Computed values

rhombohedral AgCuBr2 (silver copper bromide) [R3m, #160], (11-20) facet, film 8.4 angstroms in thickness | PBE | specific surface energy 0.0 J m⁻²
monoclinic intermetallic AuCu2Sn3 [C2/m, #12], (110) facet, film 4.1 angstroms in thickness | LDA (remark: doubtful: it includes the strain energy of another functional's geometry) | specific surface energy 1.0 J m⁻²
AlN [Fm-3m], (110) surface, 17.2 Å film | MEAM (force field) | specific surface energy 2.7 J m⁻²
WC-type MoN, (11-20) facet, film 10.0 angstroms in thickness | PET-OMAD-S (machine-learned potential) | specific surface energy 2.1 J m⁻²
FeB-type TiSi [Pnma], (010) surface, 5.5 Å film | PET-OMat-S (machine-learned potential) | specific surface energy 1.9 J m⁻²
tetragonal ZrOS [P4/nmm], (100) surface, 5.4 Å film | SevenNet-0+D3(BJ) (machine-learned potential) | specific surface energy 1.5 J m⁻²
rhombohedral intermetallic BaPb3 [R-3m, #166], (0001) facet, film 14.3 angstroms in thickness | PBEsol | specific surface energy 0.4 J m⁻²
orthorhombic GeSiO4 [Pmn2_1, #31], (010) facet, film 17.3 angstroms in thickness | r2SCAN (remark: doubtful: it includes the strain energy of another functional's geometry) | specific surface energy 1.1 J m⁻²
orthorhombic TiTaSi2 (titanium tantalum silicide) [Immm, #71], (100) facet, film 8.9 angstroms in thickness | WC (remark: doubtful: it includes the strain energy of another functional's geometry) | specific surface energy 2.2 J m⁻²
beta-Si3N4, (0001) facet, film 5.8 angstroms in thickness | LDA (remark: doubtful: it includes the strain energy of another functional's geometry) | specific surface energy 3.0 J m⁻²; vs experimental value: Si3N4 (phase not stated): mean surface energy = 1.8 J/m² (clean powder surface)
orthorhombic NiGe [Pnma, #62], (010) facet, film 6.9 angstroms in thickness | PET-OMat-S (machine-learned potential) | specific surface energy 1.4 J m⁻²
monoclinic TaAsP [C2/m, #12], (110) facet, film 12.3 angstroms in thickness | r²SCAN+rVV10 (remark: doubtful: it includes the strain energy of another functional's geometry) | specific surface energy 1.7 J m⁻²